Task: estimate the r2SCAN+rVV10 with HSE06 band edges result for the hexagonal C (0001)/AlN (10-10) interface (remark: this method failed a lab check: a barrier's change between two metals on one substrate).
Answer: n-SBH 3.63 eV and p-SBH 2.01 eV

Q: What does r2SCAN+rVV10 with HSE06 band edges give for P63/mmc PtSb(10-10) on Fm-3m NaH(100) (remark: this method failed a lab check: a barrier's change between two metals on one substrate)?
A: The n-SBH is 3.92 eV and the p-SBH is 0.971 eV.